amorphous HfO2 with 6.7 OH per nm², HfCl4 adsorbed on a full inhibitor layer of benzoic acid (bound by PhCOOH + OH* → C7H5O2* + H2O; 5.0 per nm²), less one molecule per cell,, 1.19 nm² cell, gas at 10 Pa; transition-state theory on rev-vdW-DF2//r2SCAN+rVV10 (remark: not checked against measurements; one patch of a glass that a learned potential made; with estimated vibrations); common logarithm of the fraction of sites occupied by the intact molecule at equilibrium at 250 °C, disregarding reactions -9.5
α-cristobalite SiO2(101) surface with 4.9 Si-H groups per nm², reaction Si-H* + Hf(NEtMe)4 → Si-NEtMe* + HfH(NEtMe)3 (Hf(NEtMe)4 = tetrakis(ethylmethylamido)hafnium), 1.63 nm² periodic slab model; HSE06-D3(BJ)//r2SCAN+rVV10 (remark: not checked against measurements); reaction energy to the adsorbed products, relative to the separated reactants -0.35 eV; ΔE_rxn (separated reactants → separated products) 0.05 eV; byproduct desorption energy, E_des 0.40 eV
clean Ru(0001), reaction Hf(MeCp)2Me2 → C14H19Hf* + H* (by C-H scission; Hf(MeCp)2Me2 = dimethylbis(methylcyclopentadienyl)hafnium) at a full inhibitor layer of (dimethylamino)trimethylsilane (bound by SiMe3(NMe2) → SiC5H14N* + ½ H2; 1.9 per nm²), 1.57 nm² supercell, gas pressure 10 Pa; transition-state theory on rev-vdW-DF2//r2SCAN+rVV10 (remark: not checked against measurements; the inhibitors move aside, over an unknown barrier; with estimated vibrations); Arrhenius activation energy at 250 °C, relative to the adsorbed state 1.20 eV; log10 of the first-order rate constant for reaction of the adsorbed species, in s⁻¹, at 250 °C -0.3; log10 of the rate constant of the reverse reaction in s⁻¹ at 250 °C 6.8; decadic logarithm of the reaction probability per incident molecule at 250 °C -13.5
clean Cu(110), MoO2Cl2 adsorbed on a full inhibitor layer of aniline (bound by aniline → C6H6N* + ½ H2; 3.7 per nm²), 1.08 nm² periodic slab model; transition-state theory on r2SCAN+rVV10 (remark: not checked against measurements; it binds more strongly between the inhibitors; rates may be too high at low temperature; with estimated vibrations); Arrhenius activation energy of molecular desorption at 400 °C 0.62 eV; log10 of the desorption prefactor of the molecularly adsorbed species in s⁻¹ at 400 °C 16.4; base-10 logarithm of the rate constant for desorption of the intact molecule in s⁻¹ at 250 °C 10.4; base-10 logarithm of the rate constant for desorption of the intact molecule in s⁻¹ at 400 °C 11.8; base-10 logarithm of the rate constant for desorption of the intact molecule in s⁻¹ at 550 °C 12.6
bare TiN(100) surface, reaction Cu(dmap)2 → Cu(dmap)* + dmap* (Cu(dmap)2 = bis(1-dimethylamino-2-propoxo)copper), 1.78 nm² periodic slab model; r2SCAN+rVV10 (remark: this method missed its lab check on barriers; a higher saddle may lie on the way; a lower path may exist; a structure isn't fully relaxed); apparent barrier (transition state vs. separated reactants) -3.61 eV
clean W(110), dimethylbis(methylcyclopentadienyl)hafnium adsorbed on a full inhibitor layer of bis(dimethylamino)dimethylsilane (bound by SiMe2(NMe2)2 → SiC4H12N* + C2H6N*; 1.3 per nm²), 1.48 nm² periodic slab model; transition-state theory on r2SCAN+rVV10 (remark: not checked against measurements; with estimated vibrations); Arrhenius activation energy of molecular desorption at 250 °C 0.58 eV; log10 of the desorption prefactor of the molecularly adsorbed species in s⁻¹ at 250 °C 18.4; base-10 logarithm of the rate constant for desorption of the intact molecule in s⁻¹ at 150 °C 11.4; base-10 logarithm of the rate constant for desorption of the intact molecule in s⁻¹ at 250 °C 12.7
non-crystalline Al2O3 with 7.2 surface OH groups per square nanometer, reaction GaCl3 → GaCl2* + Cl* at a full inhibitor layer of aniline (bound by aniline + OH* → C6H6N* + H2O; 4.5 per nm²), 1.11 nm² supercell, gas pressure 10 Pa; transition-state theory on ωB97M-V//r2SCAN+rVV10 (remark: not checked against measurements; in the adsorbed product the ligand only bridges to the surface; one patch of a glass that a learned potential made; the product can fall back, so it assumes a further step that takes 1 s; the slab has a lower form; with estimated vibrations); log10 of the net turnover frequency in s⁻¹ at 150 °C, neglecting competing reactions -11.4; log10 of the net turnover frequency in s⁻¹ at 250 °C, neglecting competing reactions -11.8; log10 of the net turnover frequency in s⁻¹ at 350 °C, neglecting competing reactions -12.1
distorted cubic TaN(100), bare, reaction BuSH → SBu* + H* (by S-H scission, on the surface's metal atoms; BuSH = butanethiol), 1.54 nm² periodic slab model; rev-vdW-DF2//r2SCAN+rVV10 (remark: r2SCAN+rVV10 missed its lab check on barriers; a structure isn't fully relaxed; its electronic state is in doubt; the ideal slab's distortion is peculiar to this cell); Ea from the adsorbed state 0.13 eV; apparent barrier (transition state vs. separated reactants) -1.08 eV
clean Co(0001), reaction [C4H7O]* + Ru(tmm)(CO)3 → [C4H7O]Ru(tmm)(CO)2* + CO (Ru(tmm)(CO)3 = tricarbonyl(trimethylenemethane)ruthenium) at a full inhibitor layer of butanal (bound by butanal → C4H7O* + ½ H2; 6.1 per nm²), 1.47 nm² periodic slab model; rev-vdW-DF2//r2SCAN+rVV10 (remark: not checked against measurements; from a constrained structure, not a true saddle); apparent barrier (transition state vs. separated reactants) 6.22 eV; Ea from the adsorbed state 6.54 eV
bare Mo(110), reaction WCl5 → WCl4* + Cl*, 1.12 nm² cell; RPBE//r2SCAN+rVV10 (remark: not checked against measurements; a structure isn't fully relaxed); reaction energy to the adsorbed products relative to the separated reactants (annealed surface) -4.48 eV
β-Si3N4(0001) with 6.0 OH and 6.0 NH per nm², carrying the product of O-H* + Ru(PhEt)(Et-chd) → O-Ru(PhEt)(Et-chd·H)*, reaction Ru(PhEt)(Et-chd·H)* + H2 → RuH(PhEt)(Et-chd·H)* + H* (with that H on an atom that held the fragment), 1.50 nm² supercell, gas pressure 10 Pa; transition-state theory on HSE06-D3(BJ)//r2SCAN+rVV10 (remark: not checked against measurements; a by-product's leaving isn't counted; a lower path may exist; a product has no bond to the surface, and might desorb; other bonds change too; the product can fall back, so it assumes a further step that takes 1 s; the slab has a lower form; with estimated vibrations); log10 of the net turnover frequency in s⁻¹ at 150 °C, neglecting competing reactions -6.8; log10 of the net turnover frequency in s⁻¹ at 250 °C, neglecting competing reactions -4.9; log10 of the net turnover frequency in s⁻¹ at 350 °C, neglecting competing reactions -4.0; log10 of the net turnover frequency in s⁻¹ at 450 °C, neglecting competing reactions -4.8
Cu2O(100) with 5.6 bridging OH per 100 Å² (model for the native oxide on copper), reaction butanal → butanal* (bound by its C and its O, with one of the surface's OH pulled off it and onto the C), 1.43 nm² periodic slab model; HSE06-D3(BJ)//r2SCAN+rVV10 (remark: r2SCAN+rVV10 missed its lab check on barriers); Ea from the adsorbed state 1.05 eV; apparent barrier (transition state vs. separated reactants) 0.30 eV